{"compound": "Ba3PtO4", "space_group": "I4/mmm, #139", "method": "AM05", "remark": "doubtful", "mh* (harmonic average over directions) [m0]": 2.570}